First-principles data

MnNi$_7$Bi$_2$As$_2$ (space group I4/mmm) by r2SCAN + SOC => m$_{orb}$(Mn) for M ∥ c 0.017 μB, orbital moment μ$_L$ of Mn with magnetisation parallel to [110] 0.015 μB
Ti$_6$FeCo$_5$ (space group Cmmm) by r2SCAN + SOC => Fe orbital moment for magnetization along the b axis 0.021 μB, iron orbital moment m$_{orb}$ for S ∥ a 0.021 μB
alpha-MnTe (space group P63/mmc) by r2SCAN + SOC => m$_{orb}$(Mn) for M ∥ c 0.029 μB, manganese orbital moment m$_{orb}$ for S ∥ a 0.030 μB
ordered CoGa$_{0.5}$Al$_{0.5}$ (space group Fm$\bar{3}$m) by r2SCAN + SOC => m$_{orb}$(Co) for M ∥ c 0.026 μB, cobalt orbital moment m$_{orb}$ for S ∥ a 0.034 μB
Co$_2$Ir (space group Cmcm) by r2SCAN + SOC => m$_{orb}$(Ir) for M ∥ c 0.094 μB, Ir orbital moment for magnetization along the b axis 0.083 μB
CrNi14Si (space group P4/mmm) by r2SCAN + SOC => m$_{orb}$(Cr) for M ∥ c 0.003 μB, chromium orbital moment m$_{orb}$ for S ∥ a 0.006 μB
Y$_6$CrBi$_2$ (space group P$\bar{6}$2m) by r2SCAN + SOC => m$_{orb}$(Cr) for M ∥ c -0.020 μB, m$_{orb}$(Bi) for M ∥ c 0.006 μB, chromium orbital moment m$_{orb}$ for S ∥ a -0.027 μB, bismuth orbital moment m$_{orb}$ for S ∥ a 0.008 μB
CdMnO$_3$ (space group R$\bar{3}$) by r2SCAN + SOC => m$_{orb}$(Mn) for M ∥ c -0.015 μB, m$_{orb}$(O) for M ∥ c 0.002 μB, manganese orbital moment m$_{orb}$ for S ∥ a -0.015 μB, oxygen orbital moment m$_{orb}$ for S ∥ a 0.002 μB
TiMn$_2$Al$_5$ (space group I4/mmm) by r2SCAN + SOC => m$_{orb}$(Mn) for M ∥ c 0.017 μB, manganese orbital moment m$_{orb}$ for S ∥ a 0.018 μB
Ti3TaCo4 (space group R-3m) by r2SCAN + SOC => m$_{orb}$(Ta) for M ∥ c -0.052 μB, tantalum orbital moment m$_{orb}$ for S ∥ a -0.050 μB
HfFeGe (space group P4/nmm) by r2SCAN + SOC => m$_{orb}$(Hf) for M ∥ c 0.002 μB, orbital moment μ$_L$ of Hf with magnetisation parallel to [110] -0.029 μB, orbital moment μ$_L$ of Fe with magnetisation parallel to [110] 0.098 μB, orbital moment μ$_L$ of Ge with magnetisation parallel to [110] 0.000 μB
FeCo$_2$Pt$_9$ (space group P4/mmm) by r2SCAN + SOC => m$_{orb}$(Fe) for M ∥ c 0.102 μB, m$_{orb}$(Co) for M ∥ c 0.073 μB, iron orbital moment m$_{orb}$ for S ∥ a 0.071 μB, cobalt orbital moment m$_{orb}$ for S ∥ a 0.082 μB